DFT-r2SCAN run on tetragonal RhLaGeSi2 in I4mm finished: La 5d electron count per atom (filled states) = 2.2, DOS-weighted average of E − E_F over occupied La 5d states = -3.26 eV, La 4f electron count per atom (filled states) = 0.2, DOS-weighted average of E − E_F over occupied La 4f states = -1.90 eV, Rh 4d electron count per atom (filled states) = 8.4, DOS-weighted average of E − E_F over occupied Rh 4d states = -3.49 eV